Simulation summary

vdW-DF3-opt2 run on Ca4Ir [I41/amd], (0 0 1) slab, 4.0-Å-thick slab (remark: doubtful: it includes the strain energy of another functional's geometry) finished: surface energy = 0.52 J/m2
r2SCAN+D3(BJ) run on SbS2 [C2/m], Te atom occupying a S lattice site (site 1 of 4), 6.25% Te substitution finished: calculated widest gap near the Fermi level = 1.222 eV, calculated gap between filled and empty levels = 1.222 eV